crystal  space group  system  method  remark  result
HfNbWC3  P3m1  -  DFT-PBEsol  -  volume 11.1 Å³ per atom
Ni4GeSi3  Pmn21  (100) surface, 8.3 Å film  HISS  -  work function 4.90 eV
TlCdF2Br  P4mm  -  rev-vdW-DF2  -  mean electron effective mass 0.73 electron masses
Cu8Ge  I4/mmm  (100) surface, 7.6 Å film  mBEEF  -  density of states within about 0.2 eV of the Fermi level 0.334 states/eV per atom
LaPdCuSn2  P4/nmm  -  r²SCAN+rVV10  -  volume 21.8 Å³ per atom
SrMgAgAl2  Imm2  (010) face, 6.8 Å slab  HSE12s  doubtful: it includes the strain energy of another functional's geometry  surface energy 0.87 J/m²
Sr2Pt4Zn3Ga  P-4m2  neutral platinum monovacancy (site 1 of 3), 30-atom host supercell  r²SCAN-L  -  density of states within about 0.4 eV of the Fermi level 0.366 states/eV per atom
SrCoRuGe2  I-4m2  (100) face, 4.1 Å slab  PBEsol+SOC  -  calculated band gap 0.00 eV
CaSnO3  R-3  (10-11) surface, 9.1 Å film  SevenNet-0 (machine-learned potential)  -  surface energy 1.22 J/m²
ordered Mg2AgIn0.5Ga0.5S4  Amm2  -  PET-OMat-S (machine-learned potential)  -  formation energy -0.95 eV per atom
Ir8Pt  I4/mmm  (101) face, 6.9 Å slab  hybrid DFT (HSE06)  -  work function 5.15 eV
TiNbGe  P4/nmm  (100) face, 10.8 Å slab  HISS  -  density of states within about 0.2 eV of the Fermi level 0.494 states/eV per atom